Computed values

formula & symmetry & case & functional & near-Fermi-level density of states (DOS, window half-width ≈ 0.2 eV) [states/eV per atom] & spin polarization ratio near the Fermi energy [%] & maximum atom-resolved spin moment [Bohr magnetons] \\
\hline
KFe2As2 & I4/mmm & (101) slab, 3.6 Å thick film & PBEsol & 0.698 & -72.00 & 2.117 \\